According to PBEsol (partly with r2SCAN force constants) + T-matrix and Boltzmann transport, Sr on Ga's site in ZnInGaO4 (space group R3m) (ordered model, charge -1, no free-carrier scattering, 1e20 defects/cm³, averaged over directions) (remark: the same calculation in r2SCAN missed its lab check on dopants that give free carriers; the defect's scattering is probably a little low; the real, disordered material conducts heat much less well; probably a little high, from the phonon mesh) has a reduction in lattice thermal conductivity at 300 K of 23 % and a defect-induced thermal resistivity at 300 K of 13 m K/kW. According to PBEsol ΔSCF on r2SCAN+rVV10 geometries, a C atom (bonded to 3 H and C) of intact adsorbed BuPO3H2 on amorphous Al2O3 bearing 7.2 OH groups per square nanometer (coverage 0.45 per nm²) (remark: not checked against measurements; one small patch, and a learned potential made the glass; the surface is metastable, as it has a lower form) has a core-level C 1s binding-energy shift (relative to C bonded to 3 H and C in gaseous BuPO3H2) of -0.84 eV. At the RPBE level, Ag solute at the CSL-matched Mo(110)‖Ti(0001) interface (one solute atom per 1.05 nm², matched at 15:14 surface cells, rotated by 0.4°, Ti strained by 1.4% and -0.6%) (remark: not checked against measurements; an idealized interface, with no sites tried inside the Ti; the partner has distorted; a lower, rearranged form isn't counted) shows an impurity segregation energy from substitutional solution in bulk molybdenum, energetically most favourable site (negative if bound) of -0.68 eV. According to optB88-vdW//rev-vdW-DF2, the reaction Al(Me-amd)Cl* → Al(Me-amd)* + Cl* on Al-terminated NiAl(100) (Me-amd: N,N'-dimethylacetamidinate) (remark: this method puts whole depositions too far uphill) has an energy of reaction with all species adsorbed separately of 0.10 eV. According to RPBE ΔSCF on r2SCAN+rVV10 geometries, a C atom (in C3NiO3; bonded to O and Ni) of the adsorbed product of the step Ni(CO)4 → Ni(CO)3* + CO* on clean Ir(111) (coverage 0.98 per nm²) (remark: its lab check passed, but had no case like this; the product may have lower forms) has a C 1s core-level binding energy relative to E_F (calibrated against one experimental peak) of 285.66 eV. According to HSE06 ΔSCF on r2SCAN geometries, an O atom (neighbours Ga at 1.93 Å (which has 5 O), Zn at 2.08 Å (5 O), In at 2.18 Å (6 O), In at 2.34 Å (6 O)) in amorphous 3:1:1 indium-gallium-zinc oxide (defect-free, quenched sample 7) (remark: not checked against measurements; a learned potential made the glass) has a XPS chemical shift ΔE_b of the O 1s level relative to its mean in the defect-free film of -0.63 eV. According to LAK on r2SCAN geometries, an O atom (bonded to 2 In and 2 Zn; 2.74 Å from the defect) at an O vacancy with one H 2.5 Å away (charge -1; as H on metal; the missing O was bonded to 3 In; the metals nearest to the vacant site are In at 1.9 Å, In at 2.2 Å, In at 2.4 Å, In at 2.5 Å and Ga at 3.6 Å) in amorphous In-Ga-Zn oxide (In:Ga:Zn = 5:1:6) (remark: such values missed their lab check; a learned potential made the glass; it may ionize in a larger cell; metals trap two of the electrons, and in HSE06 such forms are almost never as stable as charge +1; includes a lasting rearrangement of the glass) has a ¹⁷O quadrupole coupling constant (C_Q) of 1.06 MHz. According to HSE06 on r2SCAN geometries, a Ga atom (bonded to 4 O; 2.90 Å from the defect) at an O vacancy holding two H (charge +2; as one H on metal and a hydroxyl; the missing O was bonded to 2 Ga and 1 Zn; nearest metals Ga at 1.9 Å, Ga at 1.9 Å, Ga at 2.9 Å, Zn at 3.0 Å and Zn at 3.3 Å) in amorphous Ga-Zn-O with Ga:Zn = 1:2 (remark: such values missed their lab check; a learned potential made the glass) has a ⁷¹Ga NMR quadrupolar coupling parameter C_Q of -5.9 MHz. According to r2SCAN, an In atom (bonded to 6 O; 2.70 Å from the defect) at interstitial H (charge +1; as a hydroxyl; nearest metals Zn at 2.4 Å, Ga at 2.4 Å, Zn at 2.6 Å, In at 2.7 Å and Ga at 2.8 Å) in amorphous 1:1:4 indium-gallium-zinc oxide (remark: such values missed their lab check, which had only other elements; a learned potential made the glass; includes a lasting rearrangement of the glass) has a quadrupole coupling constant C_Q of ¹¹⁵In of -217 MHz and an electric field gradient asymmetry parameter of 0.54. According to r2SCAN, an extra Au atom in amorphous Zr41Si11N48 (relaxed from the largest voids, mean over sites) (remark: this method missed its lab check; a learned potential made the glass; single hops understate the barrier to diffusion) has a lowest barrier for a single hop of 1.01 eV and an insertion energy at the transition state of the easiest hop, with respect to bulk Au of 1.44 eV. According to r2SCAN, an H atom (neighbours Ga at 1.54 Å (which has 3 O), Zn at 2.07 Å (4 O); nearest O at 2.17 and 2.71 Å) at an O vacancy holding one H (charge +1; as H on metal; the missing O was bonded to 2 Ga and 1 Zn; nearest metals Ga at 2.1 Å, Zn at 2.4 Å, Ga at 2.5 Å, Ga at 2.6 Å and Zn at 3.2 Å) in amorphous Ga-Zn-O with Ga:Zn = 2:1 (remark: such values missed their lab check, which had only other elements; a learned potential made the glass) has a ²H QCC (C_Q) of 0.075 MHz and an electric field gradient asymmetry parameter of 0.23. According to r2SCAN+rVV10//rev-vdW-DF2, Al(N(CH3)2)Cp adsorbed on Al/Cu-terminated θ-CuAl2(101) (remark: the same calculation in rev-vdW-DF2 missed its lab check) has a formation energy relative to Al(s), CH4(g), NH3(g) and H2(g) of 6.52 eV.